Computed values

formula	space group	system	method	remark	result
LaAg₂Al₂	I4/mmm	under biaxial strain of +0.75% in the (110) plane	PET-MAD-S 1.6 (machine-learned potential)	doubtful: it relaxed to a cell whose proportions differ from the given one's by over 8%; without LO-TO splitting	highest-frequency Γ mode without LO–TO splitting 330 cm^-1
GaAl4As4Sb	Imm2	on the lattice of InAl4As4Sb	HSE06	-	theoretical energy band gap 1.66 eV
PtIrSi	F-43m	-	PBEsol	-	single-crystal elastic constant C44 67.04 GPa; νH 0.333; longitudinal wave velocity of the polycrystalline aggregate 5.018 km/s; aggregate shear-wave velocity VS 2.512 km/s; θD^el 341.8 K
Sc₆ZnHg₂Al₃	Cmmm	-	PBEsol	-	average volume per atom 19.5 Å³ per atom
TiV₂Ru	F4̄3m	under 3 GPa	PET-MAD-S 1.6 (machine-learned potential)	without LO-TO splitting	highest-frequency Γ mode without LO–TO splitting 281 cm^-1
Hf₅Ta	P6̄2m	-	OFR2	-	DOS within ~0.2 eV of EF 1.168 states/eV per atom
MgZnSi₂O₆	I222	-	PBEsol	-	reciprocal of the direction-averaged inverse hole effective mass 2.501 m0; maximum zone-centre vibrational frequency of the computational cell 1102 cm^-1; mixing enthalpy with respect to Ibam ZnSiO₃ and Ibam MgSiO₃ -3.669 meV/atom
Ta2WN3	Amm2	-	OFR2	-	DOS within ~0.2 eV of EF 0.357 states/eV per atom